First-principles data

According to HSE06, wurtzite Al0.75Sc0.25N with Ga on 25% of the cation sites (stress-free, one quasi-random Al24Sc12Ga12N48 cell, single domain) (remark: the same calculation in r2SCAN+rVV10 missed its lab check) has a piezoelectric strain constant d<sub>33</sub> of 11.5 pm/V, a piezoelectric strain constant d<sub>31</sub> of -4.4 pm/V, a piezoelectric strain constant d<sub>15</sub> of -2.8 pm/V and a d33,f (clamped film, along c) of 7.25 pm/V.
According to r2SCAN, wz-GaN:Mg,Hf with 16.7% Mg and 16.7% Hf as percentages of all cation sites (zero pressure, one Ga<sub>32</sub>Mg<sub>8</sub>Hf<sub>8</sub>N<sub>48</sub> SQS, single-domain state) (remark: the same calculation in r2SCAN+rVV10 missed its lab check) has a piezoelectric strain constant d<sub>33</sub> of 9.2 pm/V, a piezoelectric strain constant d<sub>31</sub> of -3.6 pm/V, a piezoelectric strain constant d<sub>15</sub> of -3.1 pm/V and a d33,f (clamped film, along c) of 6.10 pm/V.
At the HSE06 level, Hf<sub>0.5</sub>Zr<sub>0.5</sub>O<sub>2</sub> (polar orthorhombic, Pca2_1) with Sc on 6.25% of cation sites and O-site vacancies of which 1.56% of O sites are compensating and 3.12% uncompensated (no applied stress, random alloy modelled by one Hf<sub>15</sub>Zr<sub>15</sub>Sc<sub>2</sub>O<sub>61</sub> SQS, single-domain, axis convention: 1 the longest axis, 3 parallel to P on the fluorite-referenced branch) (remark: not checked against measurements) shows a piezoelectric strain constant d<sub>33</sub> of -2.3 pm/V, a piezoelectric strain constant d<sub>31</sub> of -3.3 pm/V, a piezoelectric strain constant d<sub>32</sub> of -1.6 pm/V, a piezoelectric strain constant d<sub>15</sub> of -3.4 pm/V, a piezoelectric strain constant d<sub>24</sub> of 6.4 pm/V and a d33,f (clamped film, along c) of -3.68 pm/V.
At the HSE06 level, wz-AlN:Ca,V with 4.17% Ca and 2.08% V as percentages of all cation sites (zero pressure, one Al<sub>45</sub>Ca<sub>2</sub>VN<sub>48</sub> SQS, single-domain state) (remark: the same calculation in r2SCAN+rVV10 missed its lab check) shows a piezoelectric strain constant d<sub>33</sub> of 6.2 pm/V, a piezoelectric strain constant d<sub>31</sub> of -2.5 pm/V, a piezoelectric strain constant d<sub>15</sub> of -2.8 pm/V and a d33,f (clamped film, along c) of 4.52 pm/V.
According to r2SCAN, neodymium-doped wurtzite GaN (25% of cation sites) (zero pressure, one Ga<sub>36</sub>Nd<sub>12</sub>N<sub>48</sub> SQS, single-domain state) (remark: the same calculation in r2SCAN+rVV10 missed its lab check) has a piezoelectric strain constant d<sub>33</sub> of 7.5 pm/V, a piezoelectric strain constant d<sub>31</sub> of -3.9 pm/V, a piezoelectric strain constant d<sub>15</sub> of -6.5 pm/V and a d33,f (clamped film, along c) of 4.26 pm/V.
At the r2SCAN level, wurtzite ZnO with Li on 8.33% of the cation sites and compensating vacancies on 4.17% of the O sites (stress-free, one quasi-random Zn44Li4O46 cell, single domain) (remark: the same calculation in r2SCAN+rVV10 missed its lab check) shows a piezoelectric strain constant d<sub>33</sub> of 12.9 pm/V, a piezoelectric strain constant d<sub>31</sub> of -6.2 pm/V, a piezoelectric strain constant d<sub>15</sub> of -13.6 pm/V and a d33,f (clamped film, along c) of 6.68 pm/V.
At the r2SCAN level, lanthanum-doped wurtzite Al<sub>0.67</sub>Sc<sub>0.33</sub>N (8.33% of cation sites) (zero pressure, one Al<sub>28</sub>Sc<sub>16</sub>La<sub>4</sub>N<sub>48</sub> SQS, single-domain state) (remark: the same calculation in r2SCAN+rVV10 missed its lab check) shows a piezoelectric strain constant d<sub>33</sub> of 19.1 pm/V, a piezoelectric strain constant d<sub>31</sub> of -7.4 pm/V, a piezoelectric strain constant d<sub>15</sub> of -5.0 pm/V and a d33,f (clamped film, along c) of 10.92 pm/V.
At the HSE06 level, wz-AlN:In,Y with 4.17% In and 4.17% Y as percentages of all cation sites (zero pressure, one Al<sub>44</sub>In<sub>2</sub>Y<sub>2</sub>N<sub>48</sub> SQS, single-domain state) (remark: the same calculation in r2SCAN+rVV10 missed its lab check) shows a piezoelectric strain constant d<sub>33</sub> of 6.2 pm/V, a piezoelectric strain constant d<sub>31</sub> of -2.6 pm/V, a piezoelectric strain constant d<sub>15</sub> of -3.1 pm/V and a d33,f (clamped film, along c) of 4.55 pm/V.
At the r2SCAN+rVV10 level, polar Pca2₁ Hf<sub>0.5</sub>Zr<sub>0.5</sub>O<sub>2</sub> containing Gd on 6.25% of cation sites together with compensating O-site vacancies on 1.56% of O sites (no applied stress, random alloy modelled by one Hf<sub>15</sub>Zr<sub>15</sub>Gd<sub>2</sub>O<sub>63</sub> SQS, single-domain, axis convention: 1 the longest axis, 3 parallel to P on the fluorite-referenced branch) (remark: not checked against measurements) shows a piezoelectric strain constant d<sub>33</sub> of -2.7 pm/V, a piezoelectric strain constant d<sub>31</sub> of -1.7 pm/V, a piezoelectric strain constant d<sub>32</sub> of -2.8 pm/V, a piezoelectric strain constant d<sub>15</sub> of -2.4 pm/V, a piezoelectric strain constant d<sub>24</sub> of 7.5 pm/V and a d33,f (clamped film, along c) of -4.16 pm/V.
According to r2SCAN, ZrO<sub>2</sub> in the polar orthorhombic Pca2_1 structure with Gd replacing 6.25% and Ti replacing 3.12% of the cations, charge-balanced by vacancies on 1.56% of the O sites (no applied stress, random alloy modelled by one Zr<sub>29</sub>Gd<sub>2</sub>TiO<sub>63</sub> SQS, single-domain, axis convention: 1 the longest axis, 3 parallel to P on the fluorite-referenced branch) (remark: not checked against measurements; uncertain, as one strain is very soft) has a piezoelectric strain constant d<sub>33</sub> of -2.2 pm/V, a piezoelectric strain constant d<sub>31</sub> of -9.9 pm/V, a piezoelectric strain constant d<sub>32</sub> of -3.5 pm/V, a piezoelectric strain constant d<sub>15</sub> of -7.1 pm/V and a piezoelectric strain constant d<sub>24</sub> of 9.3 pm/V.
At the PBEsol level, polar orthorhombic (Pca21) ZrO2 with Pb on 9.38% of the cation sites and compensating vacancies on 4.69% of the O sites (stress-free, one quasi-random Zr29Pb3O61 cell, single domain, axis 1 the long one and 3 along the polarization as counted from fluorite) (remark: not checked against measurements) shows a piezoelectric strain constant d<sub>33</sub> of -3.4 pm/V, a piezoelectric strain constant d<sub>31</sub> of -1.7 pm/V, a piezoelectric strain constant d<sub>32</sub> of -8.3 pm/V, a piezoelectric strain constant d<sub>15</sub> of -4.7 pm/V, a piezoelectric strain constant d<sub>24</sub> of 10.0 pm/V and a d33,f (clamped film, along c) of -6.35 pm/V.
According to r2SCAN+rVV10, polar Pca2₁ HfO<sub>2</sub> containing Lu on 6.25% of cation sites together with compensating O-site vacancies on 1.56% of O sites (no applied stress, random alloy modelled by one Hf<sub>30</sub>Lu<sub>2</sub>O<sub>63</sub> SQS, single-domain, axis convention: 1 the longest axis, 3 parallel to P on the fluorite-referenced branch) (remark: not checked against measurements) has a piezoelectric strain constant d<sub>33</sub> of -2.0 pm/V, a piezoelectric strain constant d<sub>31</sub> of -2.0 pm/V, a piezoelectric strain constant d<sub>32</sub> of -1.9 pm/V, a piezoelectric strain constant d<sub>15</sub> of -2.1 pm/V, a piezoelectric strain constant d<sub>24</sub> of 6.6 pm/V and a d33,f (clamped film, along c) of -3.21 pm/V.
According to PBEsol, polar orthorhombic (Pca21) ZrO2 with Gd on 6.25% of the cation sites, Ge on 3.12% of the cation sites and compensating vacancies on 1.56% of the O sites (stress-free, one quasi-random Zr29Gd2GeO63 cell, single domain, axis 1 the long one and 3 along the polarization as counted from fluorite) (remark: not checked against measurements; functionals disagree widely) has a piezoelectric strain constant d<sub>33</sub> of -1.9 pm/V and a d33,f (clamped film, along c) of -3.17 pm/V.
At the r2SCAN+rVV10 level, Be-doped wurtzite Al<sub>0.67</sub>Sc<sub>0.33</sub>N with 6.25% cation substitution and compensating N vacancies on 2.08% of N sites (zero pressure, one Al<sub>29</sub>Sc<sub>16</sub>Be<sub>3</sub>N<sub>47</sub> SQS, single-domain state) (remark: this method missed its lab check) shows a piezoelectric strain constant d<sub>33</sub> of 22.6 pm/V, a piezoelectric strain constant d<sub>31</sub> of -8.1 pm/V, a piezoelectric strain constant d<sub>15</sub> of -2.9 pm/V and a d33,f (clamped film, along c) of 13.05 pm/V.
At the HSE06 level, wurtzite Ga0.75Sc0.25N with La on 4.17% of the cation sites (stress-free, one quasi-random Ga34Sc12La2N48 cell, single domain) (remark: the same calculation in r2SCAN+rVV10 missed its lab check) shows a piezoelectric strain constant d<sub>33</sub> of 9.9 pm/V, a piezoelectric strain constant d<sub>31</sub> of -3.9 pm/V, a piezoelectric strain constant d<sub>15</sub> of -3.9 pm/V and a d33,f (clamped film, along c) of 6.29 pm/V.
At the HSE06 level, Si-substituted wurtzite Al<sub>0.75</sub>Sc<sub>0.25</sub>N (cation-site fraction 12.5%) with compensating cation vacancies (cation-site fraction 4.17%) (zero pressure, one Al<sub>28</sub>Sc<sub>12</sub>Si<sub>6</sub>N<sub>48</sub> SQS, single-domain state) (remark: the same calculation in r2SCAN+rVV10 missed its lab check) shows a piezoelectric strain constant d<sub>33</sub> of 13.7 pm/V, a piezoelectric strain constant d<sub>31</sub> of -4.6 pm/V, a piezoelectric strain constant d<sub>15</sub> of -2.1 pm/V and a d33,f (clamped film, along c) of 9.37 pm/V.
According to r2SCAN+rVV10, yttrium-doped wurtzite AlN (41.7% of cation sites) (zero pressure, one Al<sub>28</sub>Y<sub>20</sub>N<sub>48</sub> SQS, single-domain state) (remark: this method missed its lab check) has a piezoelectric strain constant d<sub>33</sub> of 25.9 pm/V, a piezoelectric strain constant d<sub>31</sub> of -11.2 pm/V, a piezoelectric strain constant d<sub>15</sub> of -5.9 pm/V and a d33,f (clamped film, along c) of 11.87 pm/V.
According to LDA, wurtzite Al0.75Sc0.25N with Hf on 6.25% of the cation sites and compensating vacancies on 2.08% of the cation sites (stress-free, one quasi-random Al32Sc12Hf3N48 cell, single domain) (remark: the same calculation in r2SCAN+rVV10 missed its lab check) has a piezoelectric strain constant d<sub>33</sub> of 28.6 pm/V, a piezoelectric strain constant d<sub>31</sub> of -10.0 pm/V, a piezoelectric strain constant d<sub>15</sub> of -2.2 pm/V and a d33,f (clamped film, along c) of 15.16 pm/V.
At the PBEsol level, wz-Al<sub>0.75</sub>Sc<sub>0.25</sub>N:Ca,Ti with 8.33% Ca and 8.33% Ti as percentages of all cation sites (zero pressure, one Al<sub>28</sub>Sc<sub>12</sub>Ti<sub>4</sub>Ca<sub>4</sub>N<sub>48</sub> SQS, single-domain state) (remark: the same calculation in r2SCAN+rVV10 missed its lab check) shows a piezoelectric strain constant d<sub>33</sub> of 29.8 pm/V, a piezoelectric strain constant d<sub>31</sub> of -10.8 pm/V, a piezoelectric strain constant d<sub>15</sub> of -2.9 pm/V and a d33,f (clamped film, along c) of 14.45 pm/V.
At the PBEsol level, wurtzite Al0.67Sc0.33N with Ca on 4.17% of the cation sites and Ti on 4.17% of the cation sites (stress-free, one quasi-random Al28Sc16Ti2Ca2N48 cell, single domain) (remark: the same calculation in r2SCAN+rVV10 missed its lab check) shows a piezoelectric strain constant d<sub>33</sub> of 38.2 pm/V, a piezoelectric strain constant d<sub>31</sub> of -13.6 pm/V, a piezoelectric strain constant d<sub>15</sub> of -2.7 pm/V and a d33,f (clamped film, along c) of 16.73 pm/V.
At the LDA level, wz-AlN:Mg,Ti with 12.5% Mg and 12.5% Ti as percentages of all cation sites (zero pressure, one Al<sub>36</sub>Mg<sub>6</sub>Ti<sub>6</sub>N<sub>48</sub> SQS, single-domain state) (remark: the same calculation in r2SCAN+rVV10 missed its lab check) shows a piezoelectric strain constant d<sub>33</sub> of 13.1 pm/V, a piezoelectric strain constant d<sub>31</sub> of -4.8 pm/V, a piezoelectric strain constant d<sub>15</sub> of -2.7 pm/V and a d33,f (clamped film, along c) of 8.46 pm/V.
According to PBEsol, polar orthorhombic (Pca21) Hf0.5Zr0.5O2 with La on 3.12% of the cation sites, Y on 3.12% of the cation sites and compensating vacancies on 1.56% of the O sites (stress-free, one quasi-random Hf15Zr15LaYO63 cell, single domain, axis 1 the long one and 3 along the polarization as counted from fluorite) (remark: not checked against measurements) has a piezoelectric strain constant d<sub>33</sub> of -2.6 pm/V, a piezoelectric strain constant d<sub>31</sub> of -1.7 pm/V, a piezoelectric strain constant d<sub>32</sub> of -3.1 pm/V, a piezoelectric strain constant d<sub>15</sub> of -2.6 pm/V, a piezoelectric strain constant d<sub>24</sub> of 8.2 pm/V and a d33,f (clamped film, along c) of -4.20 pm/V.
At the r2SCAN+rVV10 level, wz-GaN:Zn,Sn with 12.5% Zn and 12.5% Sn as percentages of all cation sites (zero pressure, one Ga<sub>36</sub>Zn<sub>6</sub>Sn<sub>6</sub>N<sub>48</sub> SQS, single-domain state) (remark: this method missed its lab check) shows a piezoelectric strain constant d<sub>33</sub> of 3.7 pm/V, a piezoelectric strain constant d<sub>31</sub> of -1.9 pm/V, a piezoelectric strain constant d<sub>15</sub> of -4.0 pm/V and a d33,f (clamped film, along c) of 2.66 pm/V.
At the r2SCAN level, wz-AlN:Sr,Ti with 8.33% Sr and 8.33% Ti as percentages of all cation sites (zero pressure, one Al<sub>40</sub>Sr<sub>4</sub>Ti<sub>4</sub>N<sub>48</sub> SQS, single-domain state) (remark: the same calculation in r2SCAN+rVV10 missed its lab check) shows a piezoelectric strain constant d<sub>33</sub> of 6.7 pm/V, a piezoelectric strain constant d<sub>31</sub> of -2.6 pm/V, a piezoelectric strain constant d<sub>15</sub> of -3.5 pm/V and a d33,f (clamped film, along c) of 4.76 pm/V.
According to r2SCAN+rVV10, polar orthorhombic (Pca21) HfO2 with Be on 3.12% of the cation sites and compensating vacancies on 1.56% of the O sites (stress-free, one quasi-random Hf31BeO63 cell, single domain, axis 1 the long one and 3 along the polarization as counted from fluorite) (remark: not checked against measurements) has a piezoelectric strain constant d<sub>33</sub> of -3.0 pm/V, a piezoelectric strain constant d<sub>31</sub> of -2.5 pm/V, a piezoelectric strain constant d<sub>32</sub> of -1.9 pm/V, a piezoelectric strain constant d<sub>15</sub> of -2.0 pm/V, a piezoelectric strain constant d<sub>24</sub> of 5.9 pm/V and a d33,f (clamped film, along c) of -4.35 pm/V.
At the r2SCAN+rVV10 level, polar orthorhombic (Pca21) HfO2 with Mn on 9.38% of the cation sites and compensating vacancies on 4.69% of the O sites (stress-free, one quasi-random Hf29Mn3O61 cell, single domain, axis 1 the long one and 3 along the polarization as counted from fluorite) (remark: not checked against measurements; the polar phase is strongly distorted; uncertain, as one strain is very soft) shows a piezoelectric strain constant d<sub>33</sub> of 1.3 pm/V, a piezoelectric strain constant d<sub>31</sub> of 4.7 pm/V, a piezoelectric strain constant d<sub>32</sub> of -1.9 pm/V, a piezoelectric strain constant d<sub>15</sub> of 2.1 pm/V and a piezoelectric strain constant d<sub>24</sub> of 13.0 pm/V.
According to LDA, wz-AlN:In,La with 12.5% In and 12.5% La as percentages of all cation sites (zero pressure, one Al<sub>36</sub>In<sub>6</sub>La<sub>6</sub>N<sub>48</sub> SQS, single-domain state) (remark: the same calculation in r2SCAN+rVV10 missed its lab check) has a piezoelectric strain constant d<sub>33</sub> of 8.9 pm/V, a piezoelectric strain constant d<sub>31</sub> of -4.0 pm/V, a piezoelectric strain constant d<sub>15</sub> of -7.6 pm/V and a d33,f (clamped film, along c) of 5.85 pm/V.
At the HSE06 level, Ti-substituted wurtzite Al<sub>0.67</sub>Sc<sub>0.33</sub>N (cation-site fraction 6.25%) with compensating cation vacancies (cation-site fraction 2.08%) (zero pressure, one Al<sub>28</sub>Sc<sub>16</sub>Ti<sub>3</sub>N<sub>48</sub> SQS, single-domain state) (remark: the same calculation in r2SCAN+rVV10 missed its lab check) shows a piezoelectric strain constant d<sub>33</sub> of 39.9 pm/V, a piezoelectric strain constant d<sub>31</sub> of -13.2 pm/V, a piezoelectric strain constant d<sub>15</sub> of -1.1 pm/V and a d33,f (clamped film, along c) of 18.50 pm/V.
At the r2SCAN+rVV10 level, wz-GaN:Ca,Hf with 12.5% Ca and 12.5% Hf as percentages of all cation sites (zero pressure, one Ga<sub>36</sub>Ca<sub>6</sub>Hf<sub>6</sub>N<sub>48</sub> SQS, single-domain state) (remark: this method missed its lab check) shows a piezoelectric strain constant d<sub>33</sub> of 8.6 pm/V, a piezoelectric strain constant d<sub>31</sub> of -3.6 pm/V, a piezoelectric strain constant d<sub>15</sub> of -3.7 pm/V and a d33,f (clamped film, along c) of 5.45 pm/V.
At the PBEsol level, wz-AlN:Mg,Zr with 16.7% Mg and 16.7% Zr as percentages of all cation sites (zero pressure, one Al<sub>32</sub>Mg<sub>8</sub>Zr<sub>8</sub>N<sub>48</sub> SQS, single-domain state) (remark: the same calculation in r2SCAN+rVV10 missed its lab check) shows a piezoelectric strain constant d<sub>33</sub> of 20.6 pm/V, a piezoelectric strain constant d<sub>31</sub> of -7.5 pm/V, a piezoelectric strain constant d<sub>15</sub> of -3.6 pm/V and a d33,f (clamped film, along c) of 11.97 pm/V.
According to LDA, wz-AlN:Ca,Ge with 16.7% Ca and 16.7% Ge as percentages of all cation sites (zero pressure, one Al<sub>32</sub>Ca<sub>8</sub>Ge<sub>8</sub>N<sub>48</sub> SQS, single-domain state) (remark: the same calculation in r2SCAN+rVV10 missed its lab check) has a piezoelectric strain constant d<sub>33</sub> of 7.0 pm/V, a piezoelectric strain constant d<sub>31</sub> of -3.1 pm/V, a piezoelectric strain constant d<sub>15</sub> of -4.8 pm/V and a d33,f (clamped film, along c) of 4.65 pm/V.
According to LDA, wurtzite AlN with Sr on 4.17% of the cation sites and Zr on 4.17% of the cation sites (stress-free, one quasi-random Al44Sr2Zr2N48 cell, single domain) (remark: the same calculation in r2SCAN+rVV10 missed its lab check) has a piezoelectric strain constant d<sub>33</sub> of 8.3 pm/V, a piezoelectric strain constant d<sub>31</sub> of -3.4 pm/V, a piezoelectric strain constant d<sub>15</sub> of -4.0 pm/V and a d33,f (clamped film, along c) of 5.79 pm/V.